First-principles data

Within HISS, the (1 1 0) NiYLa2 surface [#62] (8.6 Å film) is found to have a WF of 2.89 eV. Within SOGGA, the (1 0 1) MoTi2Ge2 surface [#127] (12.3 Å film) is found to have a WF of 3.98 eV. Within MGGAC, an As_O center in a sheet of GeO (25% As) (remark: doubtful) is found to have a WF of 4.32 eV. Within HSE, the (11-20) Mo4NbTa2Ti surface [#166] (6.8 Å film) is found to have a WF of 4.74 eV. Within r²SCAN, the (110) surface of VPt4Pd2 [C2/m] (10.5 Å film) is found to have a WF of 5.08 eV. Within r2SCAN+rVV10+SOC, the (10-10) surface of HfZr2Ru3 [P-3m1] (11.8 Å film) is found to have a WF of 3.49 eV. Within AM05, the (11-20) InAu4Sc2Mg surface [#166] (11.7 Å film) is found to have a WF of 3.74 eV. A (11-20)-oriented slab of NiCo2Si3 (about 8 Å thick ({110} on the underlying cubic axes)) was studied in HSE03+SOC, where its WF equals 4.95 eV. Within optB86b-vdW, the (11-20) InY3Mg2 surface [#164] (10.6 Å film) is found to have a WF of 3.78 eV. Within WC, the (1 0 0) Ga3RhSr surface [#107] (8.7 Å film) is found to have a WF of 3.38 eV. the (1 0 1) ThCr2Si2-type Co2RbSe2 surface (11.0 Å film) was studied in r2SCAN+rVV10, where its WF equals 4.20 eV. the (1 1 0) Zn5Zr4Ca surface [#123] (9.5 Å film) was studied in GGA-PBEsol, where its WF equals 3.93 eV. the (11-20) Cu3NiCo surface [#160] (6.2 Å film) was studied in r²SCAN, where its WF equals 4.43 eV. Within mTASK, a (110)-oriented slab of ZnLa8 (about 8 Å thick ({100} on the underlying cubic axes)) is found to have a WF of 2.20 eV. The (010) surface of Ca3Ir2Ge4 [C2/m] (8.6 Å film) was studied in r²SCAN, where its WF equals 4.02 eV. Within mBEEF, the (0 0 1) RuGeSi surface [#129] (10.7 Å film) (remark: doubtful) is found to have a WF of 4.95 eV.